{"formula": "orthorhombic SrCuBiS3", "sg": "Cmcm", "case": "neutral Cu_Sr center, 36-atom cell, from the pure elements", "xc": "r²SCAN+rVV10", "formation enthalpy [eV]": 5.94}
{"formula": "monoclinic Sb8Se3", "sg": "C2/m", "case": "neutral Vac_Sb center (site 3 of 4), 44-atom cell, Se-rich", "xc": "rVV10", "formation enthalpy [eV]": 0.55}